Calculated properties

HSbSr2 (P4/mmm), donors: 5, acceptors: 5, bias: 0.3, permittivity: 16.5
functional: HSE06 with spin-orbit coupling
computed Eg^dir − Eg: 0.53 eV
electron density-of-states effective mass on the n side: 0.38 m_e

LiP3Si2 (Cmc21), donors: 10, acceptors: 10, bias: 0.3
functional: HSE06 with spin-orbit coupling
computed Eg^dir − Eg: 0.22 eV
electron density-of-states effective mass on the n side: 1.19 m_e

SnSr2 (Pnma), plane: (1 0 0), donors: 5, acceptors: 5, bias: 0.3, permittivity: 101.0
functional: HSE06 with spin-orbit coupling
computed Eg^dir − Eg: 0.00 eV
electron density-of-states effective mass on the n side: 0.35 m_e